polar orthorhombic (Pca21) HfO2 with Sc on 6.25% of the cation sites and Nb on 6.25% of the cation sites, stress-free, one quasi-random Hf28Sc2Nb2O64 cell by HSE (remark: not checked against measurements) → calculated bandgap (counting any defect levels) 4.80 eV
otherwise Cl-covered Si(001)-2×1, band of the Si-Cl stretch of Cl bonded to Si (one mode per cell) at the reacting site after the step AsCl3(g) → AsCl2* + Cl* (at the two atoms of one dimer (bare Si and bare Si)), 2.4 nm² cell by r2SCAN+rVV10 (remark: not checked against measurements; this method's intensities are noisy on Si and Ge, and weak ones by twofold or more; the product may have lower forms) → IR intensity per cell from the dynamic dipole normal to the surface 8.4 km/mol
Ga1 In1 O4 Zn1 (P2/m), silicon-for-gallium substitution next to interstitial oxygen, no cation disorder, lowest-energy defect geometry at each charge by HSE (remark: not checked against measurements) → shift of the defect formation energy on -1.5% hydrostatic volume change, q = -1, Fermi level pinned at the valence band maximum 28 meV, shift of the defect formation energy on +1.5% hydrostatic volume change, q = -1, Fermi level pinned at the valence band maximum -34 meV, change in defect formation energy at -2% biaxial strain in the (001) plane for charge state -1, with the Fermi level at the VBM 397 meV, change in defect formation energy at +2% biaxial strain in the (001) plane for charge state -1, with the Fermi level at the VBM -404 meV, strain-induced shift in formation energy for charge state q = -1 with EF at the valence band maximum, uniaxial stress along [100], ε = -1% 36 meV, strain-induced shift in formation energy for charge state q = -1 with EF at the valence band maximum, uniaxial stress along [100], ε = +1% -39 meV
single adsorbed Ru atom on Ru(0001) surface-alloyed with Ti to 25% of the top layer by RPBE (remark: the same calculation in r2SCAN+rVV10 missed its lab check on metal adatoms; the added element's arrangement is assumed) → Eb of the adatom relative to the free atom (negative = bound) -5.202 eV
the aqueous cleavage of the Si-O bond of SiF3-OSi(OH)3 (a cluster model of SiO2) by NH3, 3 further explicit waters, etchant at 1 mol/L, associative path by ωB97M-V/SMD//B3LYP-D4 (remark: this method missed its lab check) → largest free energy barrier at 25 °C measured from the reactants or any preceding on- or off-pathway minimum 72.8 kJ/mol, log10 of the Eyring rate constant per bond (s⁻¹) at 25 °C and 1 M etchant 0.0, log_10 of the per-bond second-order Eyring rate constant (M⁻¹ s⁻¹) at 25 °C in the dilute limit 8.5
amorphous In-Zn oxide (In:Zn = 1:2), Zn atom (neighbours O at 1.96, 1.99, 2.01 and 2.09 Å; nearest metal Zn at 3.03 Å), defect-free, quenched sample 1 by LAK ΔSCF on r2SCAN geometries (remark: not checked against measurements; a learned potential made the glass) → ΔBE(Zn 2p) relative to the Zn mean in the defect-free film 0.07 eV
wurtzite AlN in which Hf replaces 4.17% of the cations and C replaces 4.17% of the anions, zero stress, single Al46Hf2C2N46 SQS, homogeneous polarization switching via the nonpolar h-BN-like phase by HSE06 on r2SCAN+rVV10 geometries → calculated bandgap (at the transition state) 4.34 eV
As1 Ga1, interstitial manganese by r²SCAN → nearest-neighbour distance dNN of Mn (neighbour: As), charge +2 2.51 Å, nearest-neighbour distance dNN of Mn (neighbour: As), charge +1 2.40 Å
OH-terminated α-cristobalite SiO2(101), 4.9 single SiOH/nm², reaction O-Hf(OEt)3* → O-HfH(OEt)2* + MeCH=O (β-hydride elimination; following O-H* + Hf(OEt)4 → O-Hf(OEt)3* + EtOH; the grafted Hf is bonded to one O and one OH of the surface), in-plane supercell area 1.63 nm² by rev-vdW-DF2//r2SCAN+rVV10 (remark: not checked against measurements; the saddle may be that of another motion) → activation barrier 1.95 eV, Eb,rev referenced to the adsorbed products 0.09 eV, maximum uphill energy along the full pathway through desorption, from any state to any later one 2.68 eV
surface reaction between RhCl(PF3)2* and BH2* giving Rh(PF3)2* and BH2Cl* on rhodium (211) by harmonic transition-state theory on r2SCAN+rVV10//rev-vdW-DF2 (remark: the same calculation in rev-vdW-DF2 missed its lab check on barriers; the barrier may be far too high, as the path may not begin at the reactant's lowest pose; the path may not begin at the reactant's pose; only an estimate, as no saddle converged; the slab's lower magnetic state isn't used; further bonds break past the saddle) → log10 of the reverse rate constant in s⁻¹ at 300 °C, per site at unit coverages 7.4
surface-fluorinated α-Al2O3(0001), 15.3 F nm⁻², reaction Al* + F* + HNMe2(g) → Al(NMe2)* + HF(g) at a top Al atom (originally bonded to 3 O and 3 F), 1.37 nm² slab cell by r2SCAN+rVV10 (remark: not checked against measurements) → energy change on ligand uptake 2.00 eV
B4 Rh4 Y1 (P4_2/nmc), r²SCAN geometry by PBEsol + Boltzmann transport with a constant mean free path (remark: the same calculation in r2SCAN missed its lab check) → Hall carrier density at 295 K from the absolute value of the average Hall coefficient 4.68 ×10²² cm⁻³, Hall mobility per nm of mean free path at 295 K 0.981 cm² V⁻¹ s⁻¹
Cp_ad → CHCHCHCHCH_ad reaction on the (111) face of Ni by optB88-vdW//rev-vdW-DF2 (remark: not checked against measurements) → ΔE_rxn (species adsorbed separately) 0.61 eV
amorphous HfO2 film surface with an areal OH density of 6.7/nm², reaction O-H* + HfCp2Me2 → O-Hf(C5H5)2Me* + CH4 (HfCp2Me2 = bis(cyclopentadienyl)dimethylhafnium) at a full inhibitor layer of butanethiol (bound by BuSH + OH* → C4H9S* + H2O; 3.3 per nm²), less one molecule per cell,, 1.19 nm² periodic slab, gas held at 10 Pa by transition-state theory on optB88-vdW//r2SCAN+rVV10 (remark: not checked against measurements; one patch of a glass that a learned potential made; with estimated vibrations) → Arrhenius activation energy for desorption of the gaseous product at 250 °C 0.06 eV, log10 k_des (k_des in s⁻¹) for the gaseous product at 250 °C 12.3
SiH2I2 on an initially clean TiO2(101) surface, anatase polymorph, 0.86 intact molecules per nm² by rev-vdW-DF2//r2SCAN+rVV10 (remark: not checked against measurements; at best metastable, as a reacted form is lower in r2SCAN+rVV10) → adsorbate binding energy Eb (more negative = stronger binding) -0.73 eV
an extra Bi atom in amorphous WN, relaxed from the largest voids, mean over sites by r²SCAN (remark: this method missed its lab check; a learned potential made the glass; some hops end in hardly any well; other atoms move most in some hops; the glass settled further at some sites; single hops understate the barrier to diffusion) → smallest single-jump activation barrier 2.65 eV, saddle-point energy of the lowest-barrier hop relative to bulk Bi 4.82 eV